Calculated properties

α-cristobalite SiO2(101) surface with 4.9 single silanol groups/nm², reaction O-InMe2* + H → O-InMe(CH2)* + H2 (hydrogen abstraction by a radical; following O-H* + InMe3 → O-InMe2* + CH4; the grafted In is bonded to one O and one OH of the surface), computational cell spanning 1.63 nm^2
functional: transition-state theory on rev-vdW-DF2//r2SCAN+rVV10
remark: not checked against measurements
log10(r/s⁻¹) per free site from the gas at 1 Torr and 100 °C: 4.6
log10(r/s⁻¹) per free site from the gas at 1 Torr and 200 °C: 4.8
log10(r/s⁻¹) per free site from the gas at 1 Torr and 300 °C: 5.0
log10(r/s⁻¹) per free site from the gas at 1 Torr and 400 °C: 5.2